Relaxed structures from a DFT study of Al on Zr's site next to C on O's site in ZrO2 (P21/c); on the O site with 3 Zr at a mean 2.09 Å

They can include metastable forms, forms that only their symmetry keeps from distorting, and reference structures, such as a clean host or a free molecule. Many lattices were held, and may come from another functional. Learned potentials proposed many of the starting structures, and made any amorphous part.

A supercell with the defect (1 Al, 1 C, 95 O and 47 Zr atoms, charge +2, net moment 1 μB), relaxed in HSE06:
144
Lattice="-4.2917 -10.4497 -5.2508 4.2917 -10.4497 5.2508 -11.1685 5.2249 5.2802" pbc="T T T"
Zr -3.382 -10.241 -3.707
O -4.937 -9.115 -2.716
O -4.498 -11.808 -2.49
O -4.488 -6.577 -2.469
O -2.572 -14.718 -1.873
O -7.766 -9.549 -1.815
O -2.61 -9.536 -1.819
O -2.617 -4.345 -1.812
Zr -6.071 -10.683 -1.528
Zr -6.075 -5.44 -1.513
Zr -3.803 -13.3 -1.09
Zr -8.963 -8.054 -1.084
Zr -3.815 -8.069 -1.071
O -2.071 -17.337 -0.756
O -7.272 -12.181 -0.794
O -2.115 -6.977 -0.738
O -12.433 -6.932 -0.75
O -7.251 -6.928 -0.748
O -2.172 -12.055 -0.638
O -0.227 -19.626 -0.11
O -5.371 -14.402 -0.122
O -0.23 -14.376 -0.119
O -10.51 -9.183 -0.118
O -5.388 -9.191 -0.083
O -0.218 -9.18 -0.105
O -10.58 -3.996 -0.104
O -0.225 -3.963 -0.115
O -5.396 -3.925 -0.134
O -4.958 -11.732 0.123
O -10.082 -6.508 0.137
O -4.922 -6.494 0.151
O -2.998 -14.032 0.75
O -8.197 -3.487 0.734
O -8.167 -8.733 0.819
O -13.353 -3.538 0.81
O -3.065 -3.493 0.803
O -3.021 -8.855 0.913
Zr -1.302 -18.061 1.136
Zr -6.535 -12.866 1.099
Zr -1.294 -12.891 1.1
Zr -11.647 -7.618 1.124
Zr -6.491 -7.593 1.119
Zr -1.332 -7.641 1.14
Zr -11.667 -2.402 1.145
Zr -6.484 -2.369 1.083
Zr -1.328 -2.401 1.106
Zr -4.233 -15.467 1.526
Zr 0.922 -15.468 1.539
Zr -4.312 -10.306 1.469
Zr -9.389 -10.224 1.53
Zr 0.947 -10.228 1.501
Zr -9.408 -4.989 1.528
Zr -4.243 -4.991 1.531
Zr 0.919 -5.003 1.521
Zr -4.21 0.238 1.544
O -7.684 -11.326 1.84
O -7.707 -6.109 1.84
O -2.534 -6.123 1.83
O -7.702 -0.932 1.833
O -2.523 -0.895 1.837
O -2.526 -16.578 1.868
O -12.87 -6.176 1.921
O -2.808 -11.669 2.101
O -5.847 -14.375 2.495
O -0.639 -14.326 2.511
O -10.943 -9.099 2.524
O -10.974 -3.88 2.532
O -0.659 -3.903 2.511
O -5.825 -3.838 2.487
O -5.804 1.336 2.486
O -5.559 -9.113 2.629
O -0.615 -9.136 2.557
O -5.361 -17.04 2.75
O -0.171 -11.737 2.739
O -5.353 -1.332 2.726
O -10.495 -11.782 2.767
O -5.433 -11.832 2.754
O -10.506 -6.553 2.774
O -0.197 -6.567 2.754
O -5.404 -6.527 2.766
O -10.514 -1.337 2.783
O -8.627 -14.785 3.413
O -3.5 -14.773 3.405
C -2.758 -11.189 3.397
O -8.602 -9.525 3.428
O -3.506 -4.361 3.44
O -8.636 -4.286 3.401
O -8.598 0.94 3.363
O 1.661 -9.573 3.456
Zr -6.943 -15.951 3.72
Zr -12.046 -10.649 3.744
Zr -6.968 -5.404 3.727
Zr -1.773 -5.445 3.715
Zr -6.92 -0.217 3.718
Zr -6.947 -10.692 3.767
Al -1.018 -10.467 3.842
Zr -12.076 -5.442 3.77
Zr -12.084 -0.238 3.781
Zr -4.81 -13.364 4.122
Zr 0.489 -13.282 4.147
Zr -4.696 -2.829 4.148
Zr -9.837 -13.293 4.177
Zr -9.812 -8.041 4.163
Zr 0.558 -7.983 4.173
Zr -9.835 -2.811 4.181
Zr -9.834 2.375 4.169
O -3.162 -12.073 4.317
Zr -4.784 -7.918 4.263
O -2.949 -7.05 4.381
O -8.133 -12.168 4.487
O 2.199 -12.177 4.46
O -8.112 -6.921 4.494
O -8.131 -1.679 4.489
O -0.955 -9.179 5.119
O -6.25 -3.969 5.141
O -6.277 -9.177 5.178
O -0.639 -11.674 5.31
O -10.911 -11.707 5.41
O -5.819 -11.741 5.395
O -10.936 -6.504 5.399
O -5.778 -6.517 5.394
O -0.658 -6.496 5.371
O -10.949 -1.281 5.415
O -5.781 -1.275 5.373
O -10.938 3.95 5.411
O -3.859 -8.849 5.904
O -3.931 -3.52 6.05
O -9.034 1.671 6.025
O -9.074 -8.735 6.078
O 1.288 -8.698 6.082
O -9.042 -3.506 6.059
Zr -2.188 -7.662 6.327
Zr -7.383 -7.636 6.409
Zr -7.345 -2.375 6.371
Zr -5.117 -10.25 6.782
Zr -5.116 -4.997 6.814
O -8.562 -11.371 7.143
O -3.423 -6.195 7.066
O -8.535 -6.112 7.116
O -8.555 -0.917 7.139
O -6.681 -9.124 7.792
O -6.675 -3.876 7.786
O -6.221 -6.576 8.024
Zr -7.777 -5.448 9.025
